Computed values

Task: estimate the DFT-r2SCAN result for O_i near the HfO2/SiO2/Si0.75Ge0.25(001) interface (Si0.75Ge0.25 strained to Si) (0.0 Å into the Si0.75Ge0.25 from interface 1, the upper (001) face of Si0.75Ge0.25 against SiO2, bonded to 2 Si at charge 0, bonded to 2 Si at charge -2, Fermi level at the VBM of Si0.75Ge0.25, against O2 molecules) (remark: one site in one model; its rebonding leaves an atom further out short of a bond; not checked against measurements).
Answer: defect formation energy in charge state -2 -0.63 eV

Q: What does HISS give for a regular As-As bond with added NH near the interface of Al2O3 on As-terminated GaAs(001) (1.0 Å into the GaAs from interface 1, the upper As-terminated (001) face of GaAs against Al2O3) (remark: one site in one model; a lower structure may be missing; the passivant doesn't stay bonded at the defect; includes a wider rearrangement of the stack; the same calculation in HSE06 missed its lab check)?
A: The (-1/-2) charge transition level above the VBM of GaAs is 0.40 eV.

Q: What does harmonic transition-state theory on r2SCAN+rVV10//rev-vdW-DF2 give for the H-loss step CH3C(O)CHCCH* → CH2C(O)CHCCH* + H* on the ScSi(010) slab (Sc/Si-terminated, bulk cell edges c < a < b) (remark: the same calculation in rev-vdW-DF2 missed its lab check on barriers)?
A: The log₁₀ of the forward rate constant k_f (s⁻¹) at 200 °C is 1.9, the log₁₀ of the forward rate constant k_f (s⁻¹) at 300 °C is 3.7, the log₁₀ of the forward rate constant k_f (s⁻¹) at 400 °C is 5.0 and the lg(k_rev/s⁻¹) at 300 °C, site-normalised, unit coverages is 4.6.

Q: What does CCSD(T)//ωB97X-D3(BJ) give for the protolytic elimination of HBr from Ta(NH2)3Br2 + NH3 to form Ta(NH2)4Br in the gas phase (remark: the same calculation in ωB97M-V missed its lab check on transition metals' reaction enthalpies)?
A: The 298 K reaction enthalpy is 64.2 kJ mol⁻¹.

Task: estimate the r2SCAN+rVV10 on rescaled rev-vdW-DF2 geometries result for the Ta(110) slab with a single Zr-for-Ta substitution at 2.2 Å depth (remark: the same calculation in rev-vdW-DF2 missed its lab check on pure metals).
Answer: substitution energy of Zr for Ta relative to bulk Zr and bulk Ta 0.60 eV and solute segregation energy (zero at the corresponding site 4.6 Å deep, negative where this site is more stable) 0.03 eV

Q: What does r2SCAN with half a core hole give for an O atom (neighbours Ga at 1.83 Å (which has 3 O), Ga at 1.98 Å (5 O), Ga at 2.07 Å (5 O); 2.87 Å from the defect) at an O vacancy (charge 0; the missing O was bonded to 2 Ga and 1 Zn; nearest metals Ga at 1.5 Å, Ga at 1.6 Å, Zn at 1.6 Å, Zn at 3.7 Å and Ga at 3.8 Å) in amorphous Ga-Zn oxide (Ga:Zn = 2:1) (remark: such values missed their lab check; a learned potential made the glass)?
A: The oxygen K-edge absorption threshold shift ΔE relative to the same atom in the absence of the defect is -0.89 eV and the O K-edge NEXAFS centroid shift referenced to the same atom without the defect is -0.10 eV.

Task: estimate the DFT-r2SCAN result for cleavage fracture on a (100) plane decorated with Ni_Ti substitutional defects in cubic titanium mononitride (TiN) [Fm-3m, cubic] (2.79 Ni per nm² or 1 per 4 primitive cells of the plane, neutral cell, cut between atomic planes 2.12 Å apart, with Ti and N outermost on both sides, with Ni on the relaxed surface after cleaving).
Answer: vacuum work function (of the face with Ni) 3.3 eV

Task: estimate the PBEsol (partly with r2SCAN force constants) + T-matrix and Boltzmann transport result for interstitial Mo in cubic BAs [F-43m] (neutral, 1e20 defects/cm³) (remark: the same calculation in r2SCAN missed its lab check; from a small supercell, whose images affect the defect strongly; the force constants are rough).
Answer: mean phonon-defect scattering rate at 1.5 THz (force-constant perturbation only) 1.4 ns⁻¹, mean phonon-defect scattering rate at 2 THz (force-constant perturbation only) 6.6 ns⁻¹, mean phonon-defect scattering rate at 3 THz (force-constant perturbation only) 200 ns⁻¹, mean phonon-defect scattering rate at 4 THz (force-constant perturbation only) 140 ns⁻¹, mean phonon-defect scattering rate at 6 THz (force-constant perturbation only) 140 ns⁻¹ and mean phonon-defect scattering rate at 8 THz (force-constant perturbation only) 100 ns⁻¹

Task: estimate the PBEsol on r2SCAN geometries result for Ca in solid solution in tetragonal niobium trialuminide (NbAl3) [I4/mmm, tetragonal] (rich limits set by the pure elements or spontaneous vacancies, ignoring other compounds) (remark: the same calculation in r2SCAN missed its lab check).
Answer: Nb-rich equilibrium activation enthalpy of diffusion via V_Al, with its most stable site as the zero of energy 3.07 eV and equilibrium E_a for Al-vacancy-assisted diffusion from the ground-state site, Al-rich 5.37 eV

Q: What does r2SCAN+rVV10//rev-vdW-DF2 give for the reaction Ir(CH2CHCHCH2)(Cp)* → Ir(CH2CHCCH2)(Cp)* + H* on Ir(211) precovered with 7.7 CO per nm² (1.82 nm² cell) (remark: the same calculation in rev-vdW-DF2 missed its lab check on clean surfaces' barriers; the clean surface was searched harder than the layer; it binds differently on the clean surface)?
A: The transition-state destabilisation relative to the clean surface, both energies referenced to the gas (positive = less stable) is 2.25 eV.

Q: What does HSE06 on r2SCAN geometries give for a Ga atom (bonded to 4 O; 3.46 Å from the defect) at an O vacancy (charge +2; the missing O was bonded to 2 In and 1 Ga; nearest metals In at 2.1 Å, Ga at 2.2 Å, In at 2.5 Å, In at 2.9 Å and In at 3.1 Å) in a-In-Ga-O (cation ratio In:Ga = 1:2) (remark: such values missed their lab check; a learned potential made the glass; includes a lasting rearrangement of the glass)?
A: The ⁷¹Ga QCC (C_Q) is 15.5 MHz.

Q: What does RPBE on rescaled r2SCAN geometries give for an excess carbon atom in a-Ti47N33O20 (in one cell, at the highest saddle of the easiest endless path, with nearby atoms N 1.89, Ti 2.02, N 2.04, Ti 2.08, Ti 2.16, Ti 2.22, Ti 2.58 Å away, without zero-point energy) (remark: not checked against measurements; a site's energy may be too low, if the glass itself settled; a most stable site has a host atom moved to another place, and a lower one may have been missed; an unconverged hop may be higher; for H in metallic glasses such barriers are mostly above the measured ones; a learned potential made the glass)?
A: The activation energy for diffusion is 4.47 eV.

Q: What does DD-PBE0 on HSE06 geometries give for Ga on Al's site next to Si on Al's site in θ-Al2O3 [C2/m] (charge 0, spin 1/2, on the Al site with 4 O at a mean 1.77 Å and the Al site with 4 O at a mean 1.77 Å, about C1 symmetry, nucleus: Si with 4 O at 1.66 to 1.72 Å, part of the defect and with the most spin) (remark: this charge is never the stable one)?
A: The local spin population from Voronoi analysis is 0.262 electrons.

Task: estimate the DD-PBE0 on HSE06 geometries result for Y at the Sn position in tetragonal rutile stannic oxide (charge +1, spin 1, about C2v symmetry, nucleus: Sn with 6 O at 2.04 to 2.08 Å, 4.76 Å from the atom with the most spin, mean of 4 alike).
Answer: local spin population from Voronoi analysis 0.000 electrons

Q: What does rev-vdW-DF2 give for the surface step Si3H8* → SiH3SiH2* + SiH3* on Si-terminated tetragonal WSi2(112) with a preadsorbed Si coverage of 14.5 nm⁻² (1.24 nm² cell) (remark: this method missed its lab check on clean surfaces' barriers; the surface itself rearranges; the layer rearranges into a lower form than its reference; an adsorbed state may be short-lived; the search may have missed a lower arrangement of the layer)?
A: The energy barrier for the surface reaction from the adsorbed initial state is 0.96 eV.

Q: What does DFT-HSE06 give for Ce on Si's site in ZrSiO4 [I41/amd] (remark: the carriers may be the host's own; a charge may not be stable; not checked against measurements)?
A: The highest thermodynamically stable charge state is 2 e.

Q: What does DFT-PBEsol give for the band of the O-H stretch of hydrogen-bonded OH bonded to Hf (mixed with the O-H stretch of weakly hydrogen-bonded OH bonded to Si; one mode per cell) at the reacting site after the step O-HfBr3* + H2O → O-HfBr2(OH)* + HBr (earlier: HfBr4 binds at O-H and loses Br as HBr) on α-cristobalite SiO2(101) with 4.9 single silanols per nm² (1.6 nm² cell) (remark: not checked against measurements; the product may have lower forms)?
A: The infrared intensity per cell for polarization perpendicular to the surface is 120 km/mol.

Task: estimate the r2SCAN+rVV10 on r2SCAN geometries result for one impact of a neutral 25 eV Xe atom on H-Si(100)(2×1) with one Si-H bond on each dimer atom (incident along the normal, on a line that passes 1.92 Å from Si 1.2 Å below the top and 0.14 Å from Si 2.5 Å below the top, slab at 0 K) (remark: not checked against measurements; not converged with the k-mesh; one trajectory, not a mean).
Answer: permanent energy change from the Xe impact (relaxed slab with the Xe and any ejected species at rest, vs. untouched slab and free projectile) 12.12 eV

Q: What does DLPNO-CCSD(T)/CBS//B3LYP-D4 plus ωB97M-V/SMD solvation give for the aqueous Si(OH)F2-OSiH3 + OH⁻ reaction (Si–O cleavage, SiO2 cluster model) (4 further explicit waters, etchant at 1 mol/L, associative path) (remark: this method missed its lab check; in ωB97M-V/SMD it lies below a neighboring minimum, so is no barrier from that side)?
A: The ΔG‡ of TS2 (2 H transfers) measured from the separated reactants at 25 °C is 20.7 kJ mol⁻¹.

Task: estimate the ωB97X-D3(BJ) result for the reactant-complex minimum on the gas-phase potential energy surface for the silylation GaF3 + Si2Cl6 → Ga(SiCl3)F2 + SiCl3F (singlet).
Answer: entropy relative to the separated reactants at 298 K and 1 bar -152.6 J/(mol K), bond length d_Ga–Cl of the additional bond between the two reacting species 2.43 angstrom, Mayer bond index of the additional Ga–Cl bond joining the two reactants 0.39 and sum of Hirshfeld charges on the atoms of the first reactant -0.24 e

Task: estimate the PW6B95-D3(BJ)//ωB97X-D3(BJ) result for the homogeneous gas reaction in which Rh(CH2CHCH2)(CO)2 oxidatively adds PH3 to afford RhH(CH2CHCH2)(PH2)(CO)2 (remark: the same calculation in ωB97M-V missed its lab check on activation energies; part of the path wasn't followed, so the barrier may be higher).
Answer: 298 K enthalpy of the transition structure on the singlet PES relative to infinitely separated reactants 43.6 kJ mol⁻¹

Task: estimate the LAK on r2SCAN geometries result for an O atom (bonded to 4 In; 1.97 Å from the defect) at an O vacancy holding one H (charge +1; as H on metal; the missing O was bonded to 3 In and 1 Zn; nearest metals In at 1.8 Å, In at 2.0 Å, Zn at 2.2 Å, In at 2.4 Å and In at 3.4 Å) in a-In-Zn-O (cation ratio In:Zn = 5:1) (remark: such values missed their lab check; a learned potential made the glass; includes a lasting rearrangement of the glass).
Answer: ¹⁷O quadrupolar coupling constant C_Q 2.40 MHz

Q: What does r2SCAN+rVV10 give for one H2 molecule in Hf2Si2O5N2 in non-crystalline form (at one cell's bottleneck, in a ring of 3 Hf, 2 Si, 1 N and 4 O atoms, centred 1.57 Å from the nearest atom of the undisturbed glass, closest contact H to O 1.69 Å, at the transition state) (remark: a learned potential made the glass; bonds of the glass change)?
A: The maximum guest harmonic frequency in the frozen-host approximation is 4210 cm^-1, the 2nd highest guest harmonic frequency in the frozen-host approximation is 1020 cm^-1, the 3rd highest harmonic frequency of the guest (host atoms fixed) is 880 cm^-1, the ω_harm of the guest (4th highest mode, fixed host) is 760 cm^-1 and the ω_harm of the guest (5th highest mode, fixed host) is 670 cm^-1.

Task: estimate the RPBE at r2SCAN's lattice result for the complex formed by an interstitial H atom and an As monovacancy in CuAu-I ordered InGaAs2 [P-4m2, tetragonal] (In and Ga in alternate (001) planes (the real alloy is mostly random), charge +2, C2v symmetry, local vibrational mode: the highest of 3, an asymmetric In-H-In stretch) (remark: the structure may be metastable in r2SCAN; rough, as the stretch pulls hard on its neighbours).
Answer: ω_harm (64-site cell, 1 k-point) 968 cm^-1

Q: What does optB86b-vdW on r2SCAN geometries give for Re on Os's site in OsAl [Pm-3m] (rich limits set by the pure elements or spontaneous vacancies, ignoring other compounds) (remark: not checked against measurements)?
A: The solution energy of Re under Os-rich conditions, relative to bulk Re is 0.71 eV and the solution energy of Re under Al-rich conditions, relative to bulk Re is -0.02 eV.

Task: estimate the r2SCAN+rVV10 result for a shorted capacitor of wurtzite Zn0.67Mg0.33O (0001) between Zr-ended ZrB2(0001) electrodes (8 cation planes thick, ordered alloy with zigzag chains of the rarer cation, AlB2-type ZrB2 strained to fit the film, single domain, at the interface that the polarization points toward) (remark: not checked against measurements; an interface reacted).
Answer: distance between the film's outermost cation plane and the first electrode plane 3.17 angstrom, Δz_buckling (first electrode layer) 0.01 angstrom, Bader charge summed over the near half of the electrode, per interface area 11.47 e/nm², average Bader charge of the film's outermost O atoms -1.40 e and maximum height of the film's O atoms above its outermost cation plane 1.98 angstrom

Q: What does HSE06 on r2SCAN geometries give for a Zn atom (bonded to 4 O; 3.93 Å from the defect) at an O vacancy holding one H (charge -1; as H on metal; the missing O was bonded to 2 In and 2 Zn; nearest metals In at 1.6 Å, In at 2.0 Å, Zn at 2.1 Å, Zn at 3.2 Å and Zn at 3.5 Å) in non-crystalline In–Ga–Zn oxide with [In]:[Ga]:[Zn] = 5:1:3 (remark: such values missed their lab check; a learned potential made the glass; metals trap two of the electrons, and in HSE06 such forms are almost never as stable as charge +1)?
A: The ⁶⁷Zn quadrupole coupling constant (C_Q) is 28.2 MHz.

Task: estimate the DFT-r2SCAN result for an O atom (bonded to 2 In and 2 Zn; 3.96 Å from the defect) at an O vacancy (charge 0; the missing O was bonded to 2 In and 1 Zn; nearest metals Zn at 1.6 Å, In at 1.7 Å, In at 1.8 Å, In at 3.3 Å and Zn at 3.6 Å) in a-In-Zn-O (cation ratio In:Zn = 1:2) (remark: such values missed their lab check; a learned potential made the glass).
Answer: ¹⁷O quadrupolar coupling constant C_Q 3.35 MHz and quadrupolar asymmetry parameter η_Q 0.57

Task: estimate the DFT-r2SCAN result for an O atom (bonded to 4 Zn; 2.84 Å from the defect) at an O vacancy (charge +2; the missing O was bonded to 1 In and 3 Zn; nearest metals Zn at 2.4 Å, Zn at 2.5 Å, Zn at 2.7 Å, Zn at 3.1 Å and In at 3.1 Å) in a-In-Zn-O (cation ratio In:Zn = 1:5) (remark: such values missed their lab check; a learned potential made the glass; includes a lasting rearrangement of the glass).
Answer: ¹⁷O quadrupolar coupling constant C_Q -2.66 MHz and quadrupolar asymmetry parameter η_Q 0.43

Task: estimate the PW6B95-D3(BJ)//ωB97X-D3(BJ) (ωB97X-V for some structures) result for the gas-phase protolysis Ru(Me-amd)2(CO)2 + CH3CH(CH3)OH → Ru(CH3CH(CH3)O)(Me-amd)(CO)2 + HMe-amd (HMe-amd: N,N'-dimethylacetamidine, Me-amd: N,N'-dimethylacetamidinate) (remark: the same calculation in ωB97M-V missed its lab check on transition metals' reaction enthalpies).
Answer: 298 K reaction enthalpy 107.9 kJ mol⁻¹

Task: estimate the optB88-vdW//rev-vdW-DF2 result for RuO4* dissociation into RuO3* and O* on Al-terminated RuAl(100) with 16.7 preadsorbed H atoms per nm² (1.07 nm² cell) (remark: the same calculation in rev-vdW-DF2 missed its lab check on clean surfaces' barriers; the saddle has no imaginary mode on a rigid slab; the surface itself rearranges; the layer rearranges into a higher form than its reference, and a lower one may exist).
Answer: E_a,app (from the gas-phase reactant) -6.84 eV and transition-state destabilisation relative to the clean surface, both energies referenced to the gas (positive = less stable) 0.74 eV

Task: estimate the r2SCAN+rVV10 result for one In adatom on free-standing monolayer 1H-MoS2 with two S vacancies, one per face at the closest possible separation, under 6% biaxial tensile strain (at the transition state for passing through) (remark: the saddle is unconfirmed).
Answer: vertical distance from the sheet midplane 0.00 angstrom, atoms-in-molecules (AIM) charge on In 0.19 e, atomic moment of indium by Hirshfeld analysis 0.15 μ_B, net spin magnetization 3 μ_B, shortest indium–molybdenum distance 2.60 angstrom and E_def of the sheet 1.20 eV